Calculations on DyFe4Cu3O12 in No. 204 with HSE06 hybrid DFT yield a maximum local spin moment of 4.921 Bohr magnetons.

With DFT (PBEsol), we obtain for the (10-10) surface of CoPtF6 in R-3 (7.2 Å film) a maximum local spin moment of 2.787 Bohr magnetons.

With HSE06 hybrid DFT, we obtain for Fe3Te4 in No. 148 (remark: doubtful: the cells may be in different spin or electronic states, so their differences needn't come from the stated change) a maximum local spin moment of 2.981 Bohr magnetons.

Calculations on a nitrogen-on-oxygen substitution (NO) in SrHOBr in No. 186 (1/8 substitution) with r2SCAN meta-GGA (remark: doubtful: differences from other cells or methods may come from unequal k-meshes, smearings or other settings) yield a maximum local spin moment of 0.297 Bohr magnetons.

With vdW-DF-cx, we obtain for a nanosheet of AuCoF6 a maximum local spin moment of 2.929 Bohr magnetons.

Calculations on Ba2NiN2 in I4/mmm with r2SCAN meta-GGA yield a maximum local spin moment of 1.083 Bohr magnetons.

With HISS, we obtain for the FrRbMnF6 (110) surface in No. 216 (thickness t = 9.4 Å) a maximum local spin moment of 2.680 Bohr magnetons.

With WC, we obtain for the Mn3Ga2Al (100) surface in No. 65 (thickness t = 7.6 Å) a maximum local spin moment of 3.412 Bohr magnetons.

Calculations on H4MnPO5F in No. 2 with MGGAC yield a maximum local spin moment of 4.630 Bohr magnetons.

Calculations on Cs2Mn3Te4 in No. 72 with r2SCAN meta-GGA (remark: not the ground state) yield a maximum local spin moment of 4.588 Bohr magnetons.

Calculations on the CuPtF6 (10-10) surface in No. 148 (thickness t = 7.2 Å) with HSE12s yield a maximum local spin moment of 1.244 Bohr magnetons.

Calculations on Cs2KMoBrCl5 in No. 107 with r2SCAN meta-GGA yield a maximum local spin moment of 2.499 Bohr magnetons and a mixing enthalpy with respect to Fm-3m Cs2KMoBr6 and Fm-3m Cs2KMoCl6 of 1.954 meV per atom.

Calculations on a neutral interstitial hydrogen atom (H(i)) in BaZrSiO5 in No. 15 (supercell of 32 atoms) with DFT (PBEsol) (remark: doubtful: differences from other cells or methods may come from unequal k-meshes, smearings or other settings) yield a maximum local spin moment of 0.511 Bohr magnetons.

With HSE06 hybrid DFT, we obtain for a niobium-on-silicon substitution (NbSi) in magnesium metasilicate post-perovskite in No. 63 (1/12 substitution) (remark: doubtful: two programs disagree under PBEsol) a maximum local spin moment of 0.514 Bohr magnetons.

With MN15-L, we obtain for InFeB2O6 in No. 148 (remark: not the ground state) a maximum local spin moment of 4.349 Bohr magnetons.

With HSE06 hybrid DFT, we obtain for Mn2Cu2N in P4/mmm a maximum local spin moment of 4.249 Bohr magnetons.

Calculations on a (110) slab of SrMnZrN3 (around 9 Å in thickness, indices relative to the ordered structure's axes, outermost Sr exchanged for Ba) with DFT (PBEsol) yield a maximum local spin moment of 1.480 Bohr magnetons.

Calculations on LiRuBi2O6 in No. 146 with DFT-LDA (remark: not the ground state; doubtful: the moment doesn't fit the electron count, so bands are partly filled on this k-mesh) yield a maximum local spin moment of 1.090 Bohr magnetons.

With r2SCAN meta-GGA, we obtain for a neutral vacancy on the indium sublattice (VIn) (site 1 of 4) in In4Al4PAs7 in No. 160 (supercell of 48 atoms) a maximum local spin moment of 0.415 Bohr magnetons.

With r2SCAN meta-GGA, we obtain for BaCoO2 in No. 152 a maximum local spin moment of 2.451 Bohr magnetons.

Calculations on MgV3O4F4 in No. 6 with r2SCAN0 yield a maximum local spin moment of 1.858 Bohr magnetons.

With HSE06 hybrid DFT, we obtain for the (001) surface of VAlF5 in Immm (3.8 Å film) a maximum local spin moment of 2.519 Bohr magnetons.

With r2SCAN+rVV10, we obtain for ilmenite NiTiO3 in R-3 (remark: not the ground state) a maximum local spin moment of 1.659 Bohr magnetons. Experiment gives it an ordered moment of 2.3 μB (for Ni, neutron diffraction).

With AM05, we obtain for FeBi2HfO6 in No. 14 a maximum local spin moment of 3.562 Bohr magnetons.

Calculations on Na2UI6 in No. 148 with TASK yield a maximum local spin moment of 2.275 Bohr magnetons.

Calculations on the MoGeO4 (110) surface in No. 109 (thickness t = 4.5 Å) with DFT-LDA yield a maximum local spin moment of 0.000 Bohr magnetons.

With r2SCAN meta-GGA, we obtain for a vanadium-on-lanthanum substitution in m-lanthanum orthoniobate (1/4 substitution) (remark: doubtful: differences from other cells or methods may come from unequal k-meshes, smearings or other settings) a maximum local spin moment of 1.583 Bohr magnetons.

Calculations on Ca6RuO8 in No. 139 with HSE06 hybrid DFT yield a maximum local spin moment of 1.610 Bohr magnetons.

Calculations on a chromium-on-molybdenum substitution (CrMo) (next to 6 Se) in NbMo3Se4Te4 in No. 156 (1/9 substitution) with r2SCAN meta-GGA yield a maximum local spin moment of 2.361 Bohr magnetons.

Calculations on Ba2MnO3 in C2/c with mTASK (remark: not the ground state) yield a maximum local spin moment of 4.512 Bohr magnetons.

Calculations on MnB2GeO6 in No. 148 with r2SCAN+rVV10 yield a maximum local spin moment of 4.454 Bohr magnetons.

Calculations on a neutral iodine-on-platinum antisite defect (IPt) in a sheet of AcPtI (supercell of 24 atoms) with GAM yield a maximum local spin moment of 0.050 Bohr magnetons.